Formula & Symmetry & Case & Method & Remark & net magnetization [Bohr magnetons per atom] \\
\hline
Ni$_2$Co$_3$Fe$_3$ & Immm, #71 & - & TASK & - & 1.9 \\
Ni$_2$Ba$_3$O$_6$ & I4/mmm, #139 & - & DFT-LDA & - & 0.1 \\
Cu4Ni2SiGeO10 & Cm & - & OFR2 & - & 0.3 \\
NiNa$_3$O$_2$ & P4$_2$/mnm, #136 & spins ferromagnetic & WC & - & 0.2 \\
rutile vanadium(IV) oxide & P4$_2$/mnm, #136 & -2.25% uniaxial strain along [110] & HSE12 & - & 0.3 \\
CrS & P63/mmc & - & BEEF-vdW & - & 0.0 \\
Lu3Co2Zn & P4/mmm & - & PBEsol+U & - & 0.1 \\
Fe$_2$RhNiMg$_4$Sb$_4$ & I222, #23 & - & HISS & - & 0.5 \\
TiV3Te8 & R-3m & spins 120° order & rVV10 & - & 0.0 \\
SrMnP & P4/nmm & at 4.5 GPa & DFT-LDA & - & 0.5 \\
TiZrVTe6 & Cm & +1.6% biaxial strain in the (001) plane, other dimensions held & r2SCAN meta-GGA & - & 0.2 \\
CoAg$_4$ & Ibam, #72 & +1.5% uniaxial strain along [100] & r²SCAN+SOC & - & 0.4 \\
Pt$_6$CoCr & P4mm, #99 & +2% biaxial strain in the (001) plane, other dimensions held & DFT (PBEsol) & - & 0.0 \\
CuFeBi & P4/nmm & +1.6% uniaxial strain along [001] & vdW-DF-C09 & - & 0.8 \\
TaSn$_2$FeO$_8$ & Immm, #71 & - & r2SCAN meta-GGA & not the ground state & 0.4 \\
Ca2IrAlO6 & C2/m & on the lattice of Ca2IrGaO6 & DFT-LDA & - & 0.0 \\